A surface O atom (bonded to Si, and to Hf of the adsorbate; 0.3 Å below the adsorbate-free surface's top heavy atom) beside the adsorbed product of the step O-Hf(NEt2)3* + H2S → O-Hf(NEt2)2(SH)* + HNEt2 (earlier: Hf(NEt2)4 binds at O-H and loses NEt2 as HNEt2) on (101)-oriented α-cristobalite SiO₂ with a single-silanol surface concentration of 4.9 × 10¹⁴ cm⁻² (coverage 0.61 × 10¹⁴ cm⁻²) was studied in HSE06 ΔSCF on r²SCAN+rVV10 geometries (remark: its lab check passed, but had no case like this; the product may have lower forms), where its EB(O 1s) (adsorbate-free surface E_vac = 0, calibrated to one experimental line) equals 536.35 eV and its XPS chemical shift of O 1s from the substrate component equals -1.61 eV.
The complex formed by a H interstitial and substitutional S on the O site in monoclinic HfO₂ [P2₁/c] (O site in a shell of 3 Hf, mean radius 2.08 Å, charge states 0 and -1 with net moments of 1 μB and 0 μB respectively) was studied in r²SCAN (remark: one charge is never the lowest (negative U); this method missed its lab check), where its transition level ε(-1/0) measured from the VBM equals 2.06 eV and its transition level ε(-1/0) measured down from the CBM equals 2.52 eV.